Crystal, Space group, System, Functional, Result
LiTiO(PO4), Pnma, -, r²SCAN+U, heat of formation -2.9 eV per atom
FeSi15H14, P1, -, r2SCAN meta-GGA, heat of formation 0.1 eV per atom
La2Cm4O11, P21/c, -, r2SCAN meta-GGA, heat of formation -3.2 eV per atom
GaZrSi, Cmcm, (010) surface plane, the study of adsorption in HSE06+D4 (starting from r²SCAN's structures), E_ads(H) from HSE06+D4 -0.01 eV